Task: estimate the r2SCAN ΔSCF on r2SCAN+rVV10 geometries result for a surface O atom (bonded to 2 Hf, and to Cl of the adsorbate; 0.2 Å below the adsorbate-free surface's top heavy atom) beside reacted ClF3 (split into ClF2 (on O) and F (on Hf)) on fluorinated m-HfO2(001) with 7.6 bridging F/nm² (surface coverage 0.95 nm⁻²) (remark: its lab check passed, but had no case like this; one of several forms of this termination; the surface is metastable, as it has a lower form; other products may be lower).
Answer: O 1s binding energy (referenced to the vacuum level of the adsorbate-free surface, calibrated to one measured line) 537.01 eV, ΔBE(O 1s) vs. the substrate peak 0.58 eV, O 1s initial-state shift vs. the substrate line 0.53 eV and O 1s core-level shift from the substrate line (final-state part only) 0.05 eV

Task: estimate the PBEsol ΔSCF on r2SCAN+rVV10 geometries result for a surface O atom (bonded to 2 Al, and to Si of the adsorbate; 0.2 Å above the adsorbate-free surface's top heavy atom; one of 2 alike) beside the adsorbed product of the step SiCl3* → SiCl2* + Cl* (earlier: Si2Cl6 dissociates at its bond to SiCl3; SiCl3 = trichlorosilyl) on bare α-Al2O3(0001) (coverage 0.73 per nm²) (remark: its lab check passed, but had no case like this; the product may have lower forms).
Answer: O 1s binding energy (referenced to the vacuum level of the adsorbate-free surface, calibrated to one measured line) 537.24 eV and ΔBE(O 1s) vs. the substrate peak 1.77 eV

Q: What does PBEsol ΔSCF on r2SCAN+rVV10 geometries give for a surface O atom (bonded to 2 Si, and to Zr of the adsorbate; 0.6 Å below the adsorbate-free surface's top heavy atom) beside intact adsorbed ZrCp(NMe2)3 on dried amorphous SiO2 surface with strained, exposed Si and a free OH density of 1.4 nm⁻² (surface coverage 0.69 nm⁻²) (remark: its lab check passed, but had no case like this; one small patch, and a learned potential made the glass; the surface is metastable, as it has a lower form; partly dissociated, with a bond stretched by over 18%; at best metastable, as a reacted form is lower)?
A: The O 1s binding energy (referenced to the vacuum level of the adsorbate-free surface, calibrated to one measured line) is 537.15 eV and the ΔBE(O 1s) vs. the substrate peak is -1.03 eV.